* Sr8P5 [C2/m]: r2SCAN+rVV10 E_form -1.12 eV/atom